clean Ru(0001) surface, tricarbonyl(trimethylenemethane)ruthenium adsorbed on a full inhibitor layer of butanoic acid (bound by nPrCOOH → C4H7O2* + ½ H2; 6.3 per nm²), 10 Pa gas pressure, 1.57 nm² cell
functional: transition-state theory on optB88-vdW//r2SCAN+rVV10
remark: not checked against measurements; with estimated vibrations
log10 of the equilibrium fractional coverage by the intact molecule, ignoring reactions (250 °C): -10.0

pristine cubic TaN(100), distorted, reaction HfCp2Cl2 → Hf(C5H5)2Cl* + Cl* (HfCp2Cl2 = dichlorobis(cyclopentadienyl)hafnium), 1.54 nm² supercell
functional: r2SCAN+rVV10
remark: a structure isn't fully relaxed; the ideal slab's distortion is peculiar to this cell
Bader charge of the reacting Ta atom at the transition state: 1.90 e
Bader charge of the reacting Hf atom at the transition state: 2.19 e
Bader charge of the reacting Cl atom at the transition state: -0.74 e

bare Mo(110), reaction Si(NCO)4 → Si(NCO)3* + NCO* at a full inhibitor layer of (dimethylamino)trimethylsilane (bound by SiMe3(NMe2) → SiC5H14N* + ½ H2; 2.0 per nm²), less one molecule per cell,, 1.54 nm² cell
functional: rev-vdW-DF2//r2SCAN+rVV10
remark: not checked against measurements
reaction energy (from the separated reactants to the adsorbed products): -4.47 eV

amorphous HfO$_2$ film surface with an areal OH density of 6.7/nm², reaction O-H* + Hf(NO3)4 → O-Hf(NO3)3* + HNO3 at a full inhibitor layer of aniline (bound by aniline + OH* → C6H6N* + H2O; 4.2 per nm²), less one molecule per cell,, 1.19 nm² supercell
functional: HSE06-D3(BJ)//r2SCAN+rVV10
remark: not checked against measurements; one patch of a glass that a learned potential made
reaction energy (from the separated reactants to the separated products): -0.85 eV

OH-terminated wz-CoO(0001), 5.7 bridge-bonded OH per nm², a model for cobalt's native oxide, H2O adsorbed on a full inhibitor layer of ethanol (bound by EtOH + OH* → C2H5O* + H2O; 5.7 per nm²), 1.40 nm² supercell
functional: transition-state theory on optB88-vdW//r2SCAN+rVV10
remark: r2SCAN+rVV10 missed its lab check on layers' densities and losses; includes a rearrangement of the surface; the reference surface relaxed to a lower form; this method nearly closes the oxide's gap
Arrhenius activation energy of molecular desorption (250 °C): 0.72 eV
log10 of the rate constant of molecular desorption in s⁻¹ (150 °C): 8.9
log10 of the rate constant of molecular desorption in s⁻¹ (250 °C): 10.6
log10 of the rate constant of molecular desorption in s⁻¹ (350 °C): 11.7
log10 of the rate constant of molecular desorption in s⁻¹ (450 °C): 12.4

amorphous Si3N4 with 4.3 NH2 and 4.3 NH per nm², reaction N-H* + Hf(NMe2)4 → N-Hf(NMe2)3* + HNMe2 (Hf(NMe2)4 = tetrakis(dimethylamido)hafnium) at a full inhibitor layer of phenol (bound by phenol → C6H5O* + H*; 1.7 per nm²), less one molecule per cell,, 1.16 nm² cell, gas at 10 Pa
functional: transition-state theory on ωB97M-V//r2SCAN+rVV10
remark: not checked against measurements; its edge-sharing tetrahedra may be unusually reactive; one patch of a glass that a learned potential made; the slab has a lower form; with estimated vibrations
Arrhenius activation energy of the reaction from the adsorbed state (250 °C): 0.39 eV
log10 of the rate constant of the reaction from the adsorbed state in s⁻¹ (250 °C): 9.3
log10 of the reverse rate constant in s⁻¹ (250 °C): 7.4
log10 of the reaction probability per collision (250 °C): -2.0

clean Cu(111) surface, reaction [C4H9S]* + Cu(hfac)2 → hfac* + [C4H9S]Cu(hfac)* (Cu(hfac)2 = bis(hexafluoroacetylacetonato)copper) at a full inhibitor layer of butanethiol (bound by BuSH → C4H9S* + ½ H2; 6.1 per nm²), 10 Pa gas pressure, 1.48 nm² cell
functional: transition-state theory on optB88-vdW//r2SCAN+rVV10
remark: not checked against measurements; a higher saddle may lie on the way; a surface atom is drawn up, over an unknown barrier; an inhibitor lifts off the surface, over an unknown barrier; from a constrained structure, not a true saddle; includes a rearrangement of the surface; the top may be a constrained point on the way into the layer; with estimated vibrations
Arrhenius activation energy of the reaction from the adsorbed state (250 °C): 2.10 eV
log10 of the rate constant of the reaction from the adsorbed state in s⁻¹ (250 °C): -6.2
log10 of the forward rate per site in s⁻¹, ignoring the reverse reaction (250 °C): -7.6

Ge(100)-(2×1):H with one H per dimer atom, reaction Ge-H* + MoOCl4 → Ge-MoOCl3* + HCl, 10 Pa gas pressure, 1.28 nm² cell
functional: transition-state theory on optB88-vdW//r2SCAN+rVV10
remark: r2SCAN+rVV10 missed its lab check on sticking probabilities; an electron probably moves on adsorption; the path was followed in a higher electronic state; with estimated vibrations
log10 of the rate constant of the reaction from the adsorbed state in s⁻¹ (250 °C): 2.7

pristine TiN(100), trihydrido(trimethylamine)aluminium adsorbed on a full inhibitor layer of butanethiol (bound by BuSH → C4H9S* + ½ H2; 5.6 per nm²), 10 Pa gas pressure, 1.78 nm² cell
functional: transition-state theory on optB88-vdW//r2SCAN+rVV10
remark: not checked against measurements; the reference layer relaxed to a lower form; with estimated vibrations
log10 of the equilibrium fractional coverage by the intact molecule, ignoring reactions (250 °C): -9.3

clean W(110) surface, reaction [C4H9S]* + MoOCl4 → Cl* + [C4H9S]MoOCl3* at a full inhibitor layer of butanethiol (bound by BuSH → C4H9S* + ½ H2; 6.1 per nm²), 1.48 nm² supercell
functional: r2SCAN+rVV10
remark: not checked against measurements
reaction energy (from the separated reactants to the adsorbed products): -0.98 eV
reaction energy (from the separated reactants to the separated products): 2.06 eV

Ru(C$_6$H$_6$)(chd)-exposed amorphous Al$_2$O$_3$ (7.2 OH·nm⁻²) carrying O-Ru(C$_6$H$_6$)(chd·H)* from reaction with O-H*, reaction Ru(C6H6)(chd·H)* + H2 → RuH(C6H6)* + chd·H2, 1.11 nm² supercell
functional: r2SCAN+rVV10
remark: one patch of a glass that a learned potential made; the slab has a lower form
Bader charge of the reacting Ru atom at the transition state: 0.82 e
Bader charge of the reacting C atom at the transition state: -0.07 e

pristine NiAl(110), tetrakis(tert-butoxo)hafnium adsorbed, 10 Pa gas pressure, 0.92 nm² cell
functional: transition-state theory on optB88-vdW//r2SCAN+rVV10
remark: not checked against measurements; crowded by its periodic images
log10 of the equilibrium fractional coverage by the intact molecule, ignoring reactions (250 °C): -1.1

Si0.5Ge0.5(100), with OH on each dimer's Si and H on its Ge, on alternate sides of the row, inhibitor layer of butanethiol (bound by BuSH → C4H9S* + H*, opening a bond of the surface), 1.22 nm² cell
functional: ωB97M-V//r2SCAN+rVV10
remark: r2SCAN+rVV10 missed its lab check on layers' densities and losses; one more molecule would fit; this layer may not form
saturation coverage (until sites run out or further molecules gain over 0.5 eV less than the first): 1.6 molecules per nm²

clean Co(0001) surface, reaction [C4H9O3P]H* + Hf(NMe2)4 → [C4H9O3P]Hf(NMe2)3* + HNMe2 (Hf(NMe2)4 = tetrakis(dimethylamido)hafnium) at a full inhibitor layer of butylphosphonic acid (bound by BuPO3H2 → PC4H10O3* + ½ H2; 5.4 per nm²), 10 Pa gas pressure, 1.47 nm² cell
functional: transition-state theory on r2SCAN+rVV10
remark: not checked against measurements; a structure isn't fully relaxed; from a constrained structure, not a true saddle; the final products' energy is unknown; with estimated vibrations
log10 of the net rate per site in s⁻¹, ignoring competing reactions (150 °C): -45.7
log10 of the net rate per site in s⁻¹, ignoring competing reactions (250 °C): -38.0
log10 of the net rate per site in s⁻¹, ignoring competing reactions (350 °C): -32.7

rutile SnO$_2$(110) bearing 4.7 on-top (terminal) OH and 4.7 bridging OH per square nanometre, reaction O-H* + Ru(tmm)(CO)3 → O-Ru(CO)3(tmm·H)* (Ru(tmm)(CO)3 = tricarbonyl(trimethylenemethane)ruthenium), 1.29 nm² supercell
functional: HSE06-D3(BJ)//r2SCAN+rVV10
remark: r2SCAN+rVV10 missed its lab check on barriers; a lower path may exist; other bonds change too; sensitive to the slab's thickness
activation barrier (from the adsorbed state): 1.25 eV
transition-state energy (relative to the separated reactants): 0.65 eV

disordered RuO2 layer on Ru(0001), with 3.8 OH per nm² (a model of ruthenium's native oxide), reaction HfCpCl3 → Hf(C5H5)Cl2* + Cl* (HfCpCl3 = trichloro(cyclopentadienyl)hafnium), 1.57 nm² cell
functional: r2SCAN+rVV10
remark: this method missed its lab check on barriers; an unconfirmed saddle; one patch of a glass that a learned potential made
transition-state energy (relative to the separated reactants): -1.77 eV

hydroxylated α-cristobalite SiO$_2$(101) (4.9 single silanols/nm²), reaction O-[C3H9Si]* + HfCl4 → O-HfCl3* + [C3H9Si]Cl at a full inhibitor layer of (dimethylamino)trimethylsilane (bound by SiMe3(NMe2) + H* → SiC3H9* + C2H7N; 2.5 per nm²), less one molecule per cell,, 10 Pa gas pressure, 1.63 nm² cell
functional: transition-state theory on HSE06-D3(BJ)//r2SCAN+rVV10
remark: not checked against measurements; with estimated vibrations
log10 of the net rate per site in s⁻¹, ignoring competing reactions (150 °C): -14.0
log10 of the net rate per site in s⁻¹, ignoring competing reactions (250 °C): -10.9
log10 of the net rate per site in s⁻¹, ignoring competing reactions (350 °C): -9.3

clean (001) surface of C54-TiSi$_2$, (2,4-dimethylpentadienyl)(ethylcyclopentadienyl)ruthenium adsorbed, 1.57 nm² supercell
functional: r2SCAN+rVV10
remark: the adsorbed molecule has a nearly broken bond; the slab has a lower form
change in the cell's dipole moment on adsorption (positive if its positive end points outward): 0.53 e Å
change in work function on adsorption: -0.65 eV
zero-point correction to the adsorption energy: -0.09 eV
harmonic entropy of adsorption (250 °C, 1 bar): -212 J/(mol K)

a-TiO$_2$/O-MoH(C$_5$H$_5$)$_2$* with 4.1 OH nm⁻², formed via O-H* + MoCp2H2 → O-MoH(C$_5$H$_5$)$_2$* + H$_2$, H2 adsorbed, 1.46 nm² supercell
functional: optB88-vdW//r2SCAN+rVV10
remark: not checked against measurements; one patch of a glass that a learned potential made
molecular adsorption energy (negative if bound): -0.12 eV

clean Rh(111) surface, reaction Ru(tmm)(CO)3 → C7H5O3Ru* + H* (by C-H scission; Ru(tmm)(CO)3 = tricarbonyl(trimethylenemethane)ruthenium) at a full inhibitor layer of (dimethylamino)trimethylsilane (bound by SiMe3(NMe2) → SiC5H14N* + ½ H2; 2.0 per nm²), 10 Pa gas pressure, 0.99 nm² cell
functional: transition-state theory on rev-vdW-DF2//r2SCAN+rVV10
remark: not checked against measurements; assumes that the H is carried off; its electronic state is in doubt; r2SCAN+rVV10's magnetism here may be an artefact; with estimated vibrations
log10 of the net rate per site in s⁻¹, ignoring competing reactions (150 °C): -7.3
log10 of the net rate per site in s⁻¹, ignoring competing reactions (250 °C): -6.4
log10 of the net rate per site in s⁻¹, ignoring competing reactions (350 °C): -5.7

hydroxylated hexagonal La$_2$O$_3$(0001) (10.0 OH/nm²), reaction [C4H9S]* + MoCl5 → Cl* + [C4H9S]MoCl4 at a full inhibitor layer of butanethiol (bound by BuSH + OH* → C4H9S* + H2O; 5.8 per nm²), 10 Pa gas pressure, 1.20 nm² cell
functional: transition-state theory on rev-vdW-DF2//r2SCAN+rVV10
remark: not checked against measurements; a higher saddle may lie on the way; an unconfirmed saddle; other bonds change too; the slab has a lower form; the surface has many forms, and lower ones may exist; with estimated vibrations
log10 of the net rate per site in s⁻¹, ignoring competing reactions (250 °C): -30.4
log10 of the net rate per site in s⁻¹, ignoring competing reactions (400 °C): -23.9
log10 of the net rate per site in s⁻¹, ignoring competing reactions (550 °C): -19.8

amorphous MoO$_3$, OH coverage 4.1 nm⁻² (native MoOx model), reaction O-H* + MoCl5 → O-MoCl4* + HCl at a full inhibitor layer of acetic acid (bound by AcOH + OH* → C2H3O2* + H2O; 4.1 per nm²), less one molecule per cell,, 1.46 nm² supercell
functional: HSE06-D3(BJ)//r2SCAN+rVV10
remark: not checked against measurements; a structure isn't fully relaxed; from a constrained structure, not a true saddle; one patch of a glass that a learned potential made; the products lie above the transition state; the reference layer relaxed to a lower form
transition-state energy (relative to the separated reactants): -0.55 eV
shift of the transition-state energy by the inhibitor (inhibited less uninhibited surface, each at its best site): -0.43 eV

amorphous WO3 with 4.1 OH per nm² (a model of tungsten's native oxide), carrying the product of O-H* + RuCpEt(CO)2 → O-Ru(C5H5)(CO)2* + C2H6, reaction Ru(C5H5)(CO)2* + H2 → RuH(C5H5)(CO)2* + H* (with that H on an atom that held the fragment, and then RuC7H6O2 leaves to the gas), 1.46 nm² cell
functional: r2SCAN+rVV10
remark: one patch of a glass that a learned potential made; the precursor's own reaction is doubtful
Bader charge of the reacting O atom at the transition state: -0.97 e
Bader charge of the reacting Ru atom at the transition state: 0.95 e

AlN(0001), with NH2 on three in four of the top Al atoms and NH3 on the rest, carrying the product of N-H* + MoCp2H2 → N-MoH2(C5H5)* + CpH, reaction MoH2(C5H5)* + H2 → MoH3* + CpH, 1.00 nm² supercell
functional: r2SCAN+rVV10
remark: not checked against measurements; the polar slab has an unscreened field; the precursor's own reaction is doubtful
reaction energy (from the separated reactants to the adsorbed products): -0.14 eV
reaction energy (from the separated reactants to the separated products): 2.18 eV
desorption energy of the gaseous product: 2.32 eV

O-MoO$_2$Br* product of O-H* + MoO$_2$Br$_2$ → O-MoO$_2$Br* + HBr on hydroxylated monoclinic ZrO$_2$($\bar{1}$11) with 4.5 bridging OH/nm², reaction MoO2Br* + H2 → (MoO2Br·H2)* (with its H-H bond parted), 1.33 nm² supercell
functional: HSE06-D3(BJ)//r2SCAN+rVV10
remark: not checked against measurements; a structure isn't fully relaxed
reaction energy (from the separated reactants to the adsorbed products): -0.55 eV

clean Ta(110) surface, MoCl5 adsorbed on a full inhibitor layer of aniline (bound by aniline → C6H6N* + ½ H2; 2.4 per nm²), less one molecule per cell,, 1.23 nm² supercell
functional: r2SCAN+rVV10
remark: not checked against measurements
molecular adsorption energy (negative if bound): -7.59 eV